Calculations on the neutral vanadium vacancy (Vac_V) (site 2 of 4) in monoclinic Hf3NbV8 (Cm, monoclinic) (supercell size: 36 atoms) with GGA-PBEsol (remark: doubtful: it relaxed to a cell whose proportions differ from the given one's by over 8%) yield a density of states within about 0.4 eV of the Fermi level of 1.465 states/eV per atom.
With v2-sregTM, we obtain for Bi at the Al position in CsCl-type AlIr (1 in 16) a density of states within about 0.4 eV of the Fermi level of 0.517 states/eV per atom.
Calculations on the neutral S vacancy (V_S) in tetragonal ScPd5S (P4/mmm, tetragonal) (supercell size: 28 atoms) with HSE12 yield a density of states within about 0.4 eV of the Fermi level of 0.251 states/eV per atom.
With r²SCAN, we obtain for Al substituting for Ti (15-fold site) in Ti2Nb4Co7 (R3m) (1 in 8) (remark: doubtful) a density of states within about 0.4 eV of the Fermi level of 1.057 states/eV per atom, a spin polarisation near the Fermi level of -8.87 %, a net spin moment of the cell of 25.05 μB and a largest spin moment on one atom of 1.817 μB.
Calculations on a neutral Ru-on-Co antisite defect (Ru_Co) (site 2 of 2) in tetragonal RuCo3Si4 (P4/mmm, tetragonal) (supercell size: 32 atoms) with r²SCAN yield a density of states within about 0.4 eV of the Fermi level of 0.604 states/eV per atom.
With r²SCAN, we obtain for a W-for-Nb substitution (W_Nb) in tetragonal Nb4O5 (P42/nmc, tetragonal) (1 of 16 replaced) a density of states within about 0.4 eV of the Fermi level of 0.261 states/eV per atom.
With r2SCAN-L, we obtain for orthorhombic HfCoSi (Pnma, orthorhombic) a density of states within about 0.4 eV of the Fermi level of 0.675 states/eV per atom.
Calculations on the neutral O vacancy (V_O) (site 1 of 4) in monoclinic CaNbSi2O7 (C2, monoclinic) (supercell size: 33 atoms) with GGA-PBEsol yield a density of states within about 0.4 eV of the Fermi level of 0.606 states/eV per atom.